Q: What does r2SCAN give for NaTl2TaO4 (Cm) (remark: without LO-TO splitting)?
A: The top optical phonon is 838 cm-1.